In5SiS4 [I4/m] was studied in HISS (remark: doubtful: this method may have relaxed the cell to another structure than the given one), where its density of states within about 0.2 eV of the Fermi level equals 0.155 states/eV per atom.

indium monoantimonide (InSb) [Cmcm, No. 63] (under biaxial strain of +1% in the (010) plane) was studied in r²SCAN-L, where its density of states within about 0.4 eV of the Fermi level equals 0.412 states/eV per atom.

PtSiGe [I-4, No. 82] was studied in DFT-PBEsol, where its calculated band gap equals 0.00 eV.

Within r²SCAN+rVV10, TaCo2Al5 [I4/mmm] is found to have a density of states within about 0.2 eV of the Fermi level of 0.156 states/eV per atom.

Within HSE06+D3, AsTe2 [C2/m, No. 12] is found to have a volume of 30.7 Å³/atom.

Within DFT (r2SCAN), wolframite-type gallium orthotantalate is found to have a volume of 10.7 Å³/atom.

Within HSE12s, BiGaRh2Nb2 [I-42d, No. 122] is found to have a bulk modulus of 174 GPa.

Within r²SCAN+D3(BJ), Sc2S3 [Fddd] (-1.2% biaxial strain in the (001) plane) is found to have a hole mass (harmonic mean over directions) of 0.484 m_e, an energy relative to the unstrained cell of 2.641 meV/atom and a mean in-plane stress, positive in tension of -1.716 GPa.

ordered In0.5Al0.5P0.5As0.5 [Pmm2, No. 25] was studied in DFT-PBEsol (remark: doubtful), where its static dielectric constant equals 13.2.

NiCo3 [R-3m, No. 166] was studied in DFT (r2SCAN), where its net magnetic moment equals 1.51 μB/atom.

Ge2OF2 [P42/nmc] was studied in DFT-PBEsol, where its volume equals 15.1 Å³/atom.

Within PBEsol+SOC, Pd6NiBi [P4/mmm] is found to have a density of states within about 0.2 eV of the Fermi level of 1.407 states/eV per atom, a largest spin moment on one atom of 0.670 μB and a largest orbital moment on one atom, in size of 0.091 μB.

Within AK13, Sb4Ta2O11 [P-1, No. 2] (under biaxial strain of +1.5% in the (001) plane) is found to have a calculated band gap of 3.37 eV.

Within PET-OMat-S (machine-learned potential), Au4Pt3 [Imm2] is found to have a volume of 16.9 Å³/atom.

Within mBJ, IrAsTe [Pca21, No. 29] (-1.5% [010] uniaxial strain) (remark: doubtful) is found to have a hole mass (harmonic mean over directions) of 0.351 m_e.

Within DFT-PBEsol, Hg4RbP3 [R-3m, No. 166] is found to have a volume of 25.4 Å³/atom.